Simulation summary

Si in the Σ11 (332) symmetric grain boundary with a [1-10] tilt axis in bcc Mo, substitutional (Mo replaced), solute loading 1.07 atoms per nm² by r2SCAN + Landauer transport (remark: this method missed its lab check on pure metals' clean boundaries; may not be converged) -> excess specific resistance relative to the clean boundary -0.071 fΩ m², specific resistance 0.843 fΩ m², mean electron reflectivity 50.4 %, Landauer G/A 0.5973 ×10¹⁵ S/m²
Cl impurity at the hcp Ru (11-22)[1-100] symmetric tilt GB, substitutional (Ru replaced), solute loading 1.06 atoms per nm² by PBEsol + Landauer transport (remark: the same calculation in r2SCAN missed its lab check on pure metals' clean boundaries; may not be converged) -> excess specific resistance relative to the clean boundary 0.096 fΩ m², specific resistance 0.489 fΩ m², mean electron reflectivity 45.0 %, Landauer G/A 0.9200 ×10¹⁵ S/m²